Calculated properties

- W2MoSi6(0 0 1) (C222, no. 21), slab thickness = 6.6 Å: GGA-PBE vacuum work function 4.26 eV